Calculated properties

| compound | symmetry | case | theory | remark | result |
|---|---|---|---|---|---|
| β-Ga2O3 | C2/m | C on O's site next to Ca on Ga's site, charge 0, spin 1/2, on the O site with 3 Ga at a mean 1.91 Å and the Ga site with 6 O at a mean 2.00 Å, about C1 symmetry, nucleus: Ga with 6 O at 1.90 to 2.08 Å, 4.45 Å from the atom with the most spin | HSE06 | the isotropic part lacks core polarization | principal ⁶⁹Ga hyperfine value (smallest in size) 19.3 MHz; principal ⁶⁹Ga hyperfine value (middle in size) 19.4 MHz; principal ⁶⁹Ga hyperfine value (largest in size) 23.3 MHz |
| near-interface Si dangling bond (back bonds: 2 Si, 1 O) in HfO2 on Si(001) | - | 0.4 Å into the Si from interface 1, the upper (001) face of Si against HfO2, total charge 0, reaction: Si-H + H′2 → Si-H′ + HH′ | HSE06 | one path at one site in one model; the products have a lower arrangement; this method missed its lab check | reverse barrier 1.93 eV; reaction energy (final less initial state) 0.13 eV |
| near-interface Si dangling bond with three C back-bonds at SiO2/4H-SiC(1-100) | - | 0.2 Å into the 4H-SiC from interface 1, total charge 0, reaction: Si• + HF → Si-F + H | RPBE | one path at one site in one model; the released atom ends up bonded, not free; not checked against measurements | energy of the initial state relative to the neutral dangling bond alone and HF in the gas -0.11 eV |
| MgO (magnesia) | Fm-3m, cubic | Ni_Mg, charge -1, spin 1/2, about D2h symmetry, nucleus: O with 5 Mg at 1.99 to 2.09 Å and 1 Ni at 2.23 Å, 2.23 Å from the atom with the most spin, mean of 2 alike | HSE06 | - | principal ¹⁷O hyperfine value (smallest in size) -7.34 MHz; principal ¹⁷O hyperfine value (middle in size) -7.58 MHz; principal ¹⁷O hyperfine value (largest in size) -15.1 MHz; core-polarization part of the isotropic ¹⁷O hyperfine coupling 1.11 MHz |